Calculated properties

crystal, space group, system, method, remark, result
hafnon (hafnium(IV) silicate), -, Sr_Hf, hybrid DFT (HSE06), the host's gap may be too narrow, ε(0/2-) − Ev 0.89 eV; Ec − ε(0/2-) 6.35 eV
ordered Ga0.25Al0.75P, P-43m, "F_P, alloy with an ordered atomic arrangement", r2SCAN with HSE06 band edges, -, ε(2+/0) − Ev 1.08 eV; Ec − ε(2+/0) 1.23 eV
4H-SiC, P63mc, "vanadium (V, which isn't a vacancy) on Si's site next to a vacancy of C, on the hexagonal site of C and the quasi-cubic site of Si, net spin 0 μB at charge -1 and 1 μB at charge -2, in a metastable form at charge -1", HISS, may be a broken-symmetry spin state; this method missed its lab check, ε(-/2-) − Ev 2.61 eV; Ec − ε(-/2-) 1.07 eV
H atom at an interstitial site inside a suspended 1T-PtS2 monolayer, -, -, r2SCAN+rVV10 with spin–orbit coupling, the same atoms are lower as another defect; its spin or shape changed in this method; such values missed their lab check, ε(+/0) − Ev 0.10 eV; Ec − ε(+/0) 1.91 eV; defect level ε(+1/0) with respect to the vacuum level -6.49 eV
Si-for-Se substitution in a freestanding monolayer of GaSe, -, -, r2SCAN+rVV10, such values missed their lab check, ε(2+/+) − Ev -0.96 eV; Ec − ε(2+/+) 3.56 eV; defect level ε(+2/+1) with respect to the vacuum level -7.05 eV; ε(+/0) − Ev -0.10 eV; Ec − ε(+/0) 2.69 eV; defect level ε(+1/0) with respect to the vacuum level -6.18 eV
S-substitutional Zn in freestanding ML 2H-MoS2, -, -, r2SCAN+rVV10 with spin–orbit coupling, such values missed their lab check, ε(+/0) − Ev 0.18 eV; Ec − ε(+/0) 1.55 eV; defect level ε(+1/0) with respect to the vacuum level -5.94 eV; ε(0/-) − Ev 1.46 eV; Ec − ε(0/-) 0.27 eV; defect level ε(0/-1) with respect to the vacuum level -4.66 eV
HfO2, Pca21, "Sc on Hf's site next to a vacancy of O, in its lowest form at each charge", hybrid DFT (HSE06), its two charges lie on unlike sites or axes; not checked against measurements, "ε(0/-) − Ev 4.33 eV; shift per unit pressure of the (0/-1) defect level measured from the valence band edge, ET − EV -5 meV/GPa; pressure dependence of the (0/-1) level depth below EC, d(EC − ET)/dP 14 meV/GPa"
B4 zinc monoxide, -, "Li_Zn-Na_Zn pair, global-minimum configuration found for each charge state", HSEsol, the pair may not be bound; its two charges lie on unlike sites or axes; not checked against measurements, "ε(-/2-) − Ev 0.98 eV; shift per unit pressure of the (-1/-2) defect level measured from the valence band edge, ET − EV -6 meV/GPa; pressure dependence of the (-1/-2) level depth below EC, d(EC − ET)/dP 21 meV/GPa"